Computed values

Within DFT (r2SCAN), Cu2SO3 (P21/c) (+1.6% biaxial strain in the (010) plane) (remark: doubtful) is found to have a hole effective mass mh* harmonically averaged over directions of 4.455 m_e.
VGaSe2 (R-3m) was studied in DFT (r2SCAN), where its mean atomic volume equals 21.0 Å³/atom.
VRu7 (Fm-3m) was studied in MACE-MPA-0 (machine-learned potential), where its ΔHf equals 0.02 eV/atom.
CO2 (Pa-3) (at 3 gigapascals) was studied in LAK, where its hole effective mass mh* harmonically averaged over directions equals 3.635 m_e.
Within PET-OMAD-S+D3(BJ) (machine-learned potential), C7H9NO2S (P1) (at 2 gigapascals) is found to have a softest optical mode frequency at q = 0 (negative if unstable) of 51.20 1/cm.
C16H22O8 (P-1) (at 1 gigapascals) was studied in r2SCAN+D3(BJ) (remark: doubtful), where its electron effective mass equals 8.87 m_e.
Within LAK, In4AlAs2Sb3 (Imm2) is found to have an electron effective mass of 0.04 m_e.
CsCl-type FeCo was studied in WC, where its net magnetic moment μ equals 2.25 μB per atom. In the lab, FeCo (Pm-3m) shows a saturation moment per atom of 2.35 μB (CuZn type, 0 K, ordered state).